At the r2SCAN + SOC level, n-type conduction in Rb₂Mg(H₂P₂O₇)₂·2H₂O [P1̄] shows a thermopower at 300 K for a doping level of 1e+18 cm⁻³ of -408 μV/K, a thermopower at 300 K for a doping level of 1e+19 cm⁻³ of -217 μV/K and a thermopower at 300 K for a doping level of 1e+20 cm⁻³ of -70 μV/K.
According to r2SCAN + SOC, n-type conduction in Tl₂CdSnTe₄ [I4̄2m] (remark: The undoped crystal's own electrons and holes change the coefficient by 10 μV/K or more up to 10¹⁸ per cm³ at 600 K and up to 10¹⁹ at 900 K, and the second set's often at heavier doping and lower temperature too. Those values hang on the gap, and on giving electrons and holes the same relaxation time. r2SCAN usually makes a gap too narrow. HSE06 gives these bands a gap of 0.68 eV) has a thermopower at 300 K for a doping level of 1e+18 cm⁻³ of -423 μV/K, a thermopower at 300 K for a doping level of 1e+19 cm⁻³ of -235 μV/K, a thermopower at 300 K for a doping level of 1e+20 cm⁻³ of -102 μV/K and a thermopower at 300 K for a doping level of 1e+21 cm⁻³ of -34 μV/K.
At the r2SCAN + SOC level, electrons in Ca(HSeO3)2·H2O [P-1] shows a thermopower at 300 K for a doping level of 1e+18 cm⁻³ of -596 μV/K, a thermopower at 300 K for a doping level of 1e+19 cm⁻³ of -398 μV/K, a thermopower at 300 K for a doping level of 1e+20 cm⁻³ of -205 μV/K and a thermopower at 300 K for a doping level of 1e+21 cm⁻³ of -57 μV/K.
At the r2SCAN + SOC level, mobile holes (h⁺) in Ge₂OF₅ [C2/m] shows a thermopower at 300 K for a doping level of 1e+18 cm⁻³ of 731 μV/K, a thermopower at 300 K for a doping level of 1e+19 cm⁻³ of 532 μV/K, a thermopower at 300 K for a doping level of 1e+20 cm⁻³ of 335 μV/K and a thermopower at 300 K for a doping level of 1e+21 cm⁻³ of 139 μV/K.
At the HSE06 + SOC level, electrons in Ba6PtS5 [C2/m] shows a thermopower at 300 K for a doping level of 1e+18 cm⁻³ of -686 μV/K, a thermopower at 300 K for a doping level of 1e+19 cm⁻³ of -488 μV/K, a thermopower at 300 K for a doping level of 1e+20 cm⁻³ of -294 μV/K and a thermopower at 300 K for a doping level of 1e+21 cm⁻³ of -111 μV/K.
At the r2SCAN + SOC level, n-type conduction in tetragonal CsAgCl₂ shows a thermopower at 300 K for a doping level of 1e+18 cm⁻³ of -366 μV/K, a thermopower at 300 K for a doping level of 1e+19 cm⁻³ of -179 μV/K and a thermopower at 300 K for a doping level of 1e+20 cm⁻³ of -52 μV/K.
At the r2SCAN + SOC level, mobile holes (h⁺) in ordered Ga₀.₈₇₅Al₀.₁₂₅As [F4̄3m] shows a thermopower at 300 K for a doping level of 1e+18 cm⁻³ of 443 μV/K, a thermopower at 300 K for a doping level of 1e+19 cm⁻³ of 252 μV/K, a thermopower at 300 K for a doping level of 1e+20 cm⁻³ of 104 μV/K and a thermopower at 300 K for a doping level of 1e+21 cm⁻³ of 42 μV/K.
According to HSE06 + SOC, n-type conduction in ordered In₀.₅Al₀.₅O [R3̄m] has a thermopower at 300 K for a doping level of 1e+18 cm⁻³ of -469 μV/K, a thermopower at 300 K for a doping level of 1e+19 cm⁻³ of -277 μV/K, a thermopower at 300 K for a doping level of 1e+20 cm⁻³ of -114 μV/K and a thermopower at 300 K for a doping level of 1e+21 cm⁻³ of -34 μV/K.
At the r2SCAN + SOC level, mobile holes (h⁺) in PdSb₂S₄ [P2₁/c] (remark: The undoped crystal's own electrons and holes change the coefficient by 10 μV/K or more up to 10¹⁹ per cm³ at 900 K, and the second set's often at heavier doping and lower temperature too. Those values hang on the gap, and on giving electrons and holes the same relaxation time. r2SCAN usually makes a gap too narrow. HSE06 gives these bands a gap of 1.40 eV) shows a thermopower at 300 K for a doping level of 1e+18 cm⁻³ of 439 μV/K, a thermopower at 300 K for a doping level of 1e+19 cm⁻³ of 246 μV/K, a thermopower at 300 K for a doping level of 1e+20 cm⁻³ of 88 μV/K and a thermopower at 300 K for a doping level of 1e+21 cm⁻³ of 22 μV/K.
According to HSE06 + SOC, n-type conduction in Ba₈As₅F [I4̄] has a thermopower at 300 K for a doping level of 1e+18 cm⁻³ of -403 μV/K, a thermopower at 300 K for a doping level of 1e+19 cm⁻³ of -214 μV/K, a thermopower at 300 K for a doping level of 1e+20 cm⁻³ of -73 μV/K and a thermopower at 300 K for a doping level of 1e+21 cm⁻³ of -31 μV/K.
According to r2SCAN + SOC, mobile holes (h⁺) in Ag₂Sc₂TiS₆ [P3̄1m] (remark: The undoped crystal's own electrons and holes change the coefficient by 10 μV/K or more up to 10¹⁸ per cm³ at 600 K and up to 10¹⁹ at 900 K, and the second set's often at heavier doping and lower temperature too. Those values hang on the gap, and on giving electrons and holes the same relaxation time. r2SCAN usually makes a gap too narrow. HSE06 gives these bands a gap of 1.23 eV) has a thermopower at 300 K for a doping level of 1e+18 cm⁻³ of 493 μV/K, a thermopower at 300 K for a doping level of 1e+19 cm⁻³ of 308 μV/K, a thermopower at 300 K for a doping level of 1e+20 cm⁻³ of 180 μV/K and a thermopower at 300 K for a doping level of 1e+21 cm⁻³ of 64 μV/K.
At the HSE06 + SOC level, n-type conduction in SrAlSi₅O₂N₇ [P1] shows a thermopower at 300 K for a doping level of 1e+18 cm⁻³ of -395 μV/K, a thermopower at 300 K for a doping level of 1e+19 cm⁻³ of -205 μV/K and a thermopower at 300 K for a doping level of 1e+20 cm⁻³ of -64 μV/K.
According to HSE06 + SOC, mobile holes (h⁺) in ullmannite-type BiIrSe has a thermopower at 300 K for a doping level of 1e+18 cm⁻³ of 513 μV/K, a thermopower at 300 K for a doping level of 1e+19 cm⁻³ of 316 μV/K, a thermopower at 300 K for a doping level of 1e+20 cm⁻³ of 139 μV/K and a thermopower at 300 K for a doping level of 1e+21 cm⁻³ of 39 μV/K.
At the HSE06 + SOC level, mobile holes (h⁺) in ordered Hg₀.₅Cd₀.₅O [C2/m] shows a thermopower at 300 K for a doping level of 1e+18 cm⁻³ of 705 μV/K, a thermopower at 300 K for a doping level of 1e+19 cm⁻³ of 507 μV/K, a thermopower at 300 K for a doping level of 1e+20 cm⁻³ of 316 μV/K and a thermopower at 300 K for a doping level of 1e+21 cm⁻³ of 146 μV/K.
According to HSE06 + SOC, mobile holes (h⁺) in K₃AlO₃ [C2/m] (remark: The holes are so heavy that they may hop rather than move in bands, which the calculation assumes) has a thermopower at 300 K for a doping level of 1e+18 cm⁻³ of 783 μV/K, a thermopower at 300 K for a doping level of 1e+19 cm⁻³ of 584 μV/K, a thermopower at 300 K for a doping level of 1e+20 cm⁻³ of 387 μV/K and a thermopower at 300 K for a doping level of 1e+21 cm⁻³ of 194 μV/K.
According to r2SCAN + SOC, electrons in γ-BaAlF5 [P21] has a thermopower at 300 K for a doping level of 1e+18 cm⁻³ of -407 μV/K, a thermopower at 300 K for a doping level of 1e+19 cm⁻³ of -216 μV/K and a thermopower at 300 K for a doping level of 1e+20 cm⁻³ of -70 μV/K.